{"formula": "AlCrHfRu", "sg": "F-43m", "case": "(111)-plane biaxial strain: +1.6%", "xc": "r2SCANh", "magnetic moment per atom [Bohr magnetons per atom]": 0.8}
{"formula": "Cu2MnPt2", "sg": "R-3m", "case": "at the lattice parameters of Pt2Cu2Al", "xc": "WC", "magnetic moment per atom [Bohr magnetons per atom]": 0.8}
{"formula": "Fe2Mn", "sg": "C2/m", "xc": "HSE03", "magnetic moment per atom [Bohr magnetons per atom]": 0.0}
{"formula": "Fe2Ni3Pd2", "sg": "C2/m", "case": "(001)-plane biaxial strain: +1.6%", "xc": "LDA", "magnetic moment per atom [Bohr magnetons per atom]": 1.2}
{"formula": "FNa2S2V", "sg": "C2/m", "case": "+3.38% [010]/[100] shear strain", "xc": "HSE06", "magnetic moment per atom [Bohr magnetons per atom]": 0.0}
{"formula": "C2NiU", "sg": "P4/nmm", "xc": "r²SCAN", "magnetic moment per atom [Bohr magnetons per atom]": 0.5}
{"formula": "Ni2PdPt2Ru", "sg": "P4/mmm", "case": "(001)-plane biaxial strain: +1%", "xc": "r²SCAN", "remark": "doubtful", "magnetic moment per atom [Bohr magnetons per atom]": 0.3}
{"formula": "Cs2F2I4Mn", "sg": "I4/mmm", "xc": "PBEsol", "magnetic moment per atom [Bohr magnetons per atom]": 0.3}
{"formula": "Al3Cr", "sg": "I4/mmm", "case": "uniaxial strain ∥ [001]: +2%, transverse dimensions constant", "xc": "r²SCAN", "remark": "not the ground state", "magnetic moment per atom [Bohr magnetons per atom]": 0.7}
{"formula": "Mn2SnAl", "sg": "P4/mmm", "xc": "PBEsol+SOC", "magnetic moment per atom [Bohr magnetons per atom]": 1.1}
{"formula": "Ga4Mn3PdY2", "sg": "P-4m2", "xc": "HSE06", "magnetic moment per atom [Bohr magnetons per atom]": 1.2}
{"formula": "K3NiO2", "sg": "P4_2/mnm", "case": "(110)-plane biaxial strain: -3%", "xc": "PBEsol", "magnetic moment per atom [Bohr magnetons per atom]": 0.2}
{"formula": "Cs2KCrF6", "sg": "Fm-3m", "xc": "MS-B86bl", "magnetic moment per atom [Bohr magnetons per atom]": 0.3}
{"formula": "Hf2O8TiV", "sg": "C222", "xc": "HSE12", "magnetic moment per atom [Bohr magnetons per atom]": 0.1}
{"formula": "Mn2Hg2OF6", "sg": "Fd-3m", "xc": "r²SCAN", "magnetic moment per atom [Bohr magnetons per atom]": 0.9}
{"formula": "MnFePt4Ga2", "sg": "P4/mmm", "xc": "HISS", "magnetic moment per atom [Bohr magnetons per atom]": 1.0}